Calculated properties

manganese diboride (space group P6/mmm), neutral Mn_B, supercell size: 24 atoms | PBE | density of states within about 0.4 eV of the Fermi level: 0.401 states/eV per atom | spin polarisation near the Fermi level: 1.35 % | net spin moment of the cell: 3.745 μB | largest spin moment on one atom: 2.261 μB
wurtzite AlN (space group P63mc), In substituting for Al, 1 in 18 | SCAN (remark: doubtful: it includes the strain energy of another functional's geometry) | substitution energy: 3.86 eV